First-principles data

H2 adsorbed on bare Pd(111) (coverage 0.95 per nm², intact) was studied in r2SCAN+rVV10 (remark: at best metastable, as a reacted form is lower in r2SCAN+rVV10), where its shortest H-Pd bond length between adsorbate and surface equals 1.72 Å and its largest-magnitude change in H-H bond length on adsorption (signed) equals 0.118 Å.